DFT results

Calculations on one Ar atom in vitreous GeS2 (single-cell bottleneck, center-to-nearest-atom distance 2.53 Å in the pristine glass, closest approach 3.02 Å between Ar and S, evaluated at the transition state) with r2SCAN+rVV10 (remark: a learned potential made the glass; the top is approximate, as no saddle converged) yield a Bader charge of Ar of -0.03 e, a largest displacement of an atom of the glass of 1.37 Å and a strain energy of the glass of 0.37 eV.
With r2SCAN+rVV10, we obtain for one Ar atom in amorphous SiBCN network in which 8% of the atoms are hydrogen (simulation cell Si28B24N54C8H10) (at the saddle point in the ring of 4 Si, 3 B and 7 N atoms forming one cell's bottleneck, centered 1.73 Å from the closest atom of the undeformed glass, with a closest contact of 2.07 Å between Ar and H) (remark: the glass is a bond-switching model) a Bader charge of Ar of -0.05 e, a largest displacement of an atom of the glass of 0.61 Å and a strain energy of the glass of 1.25 eV.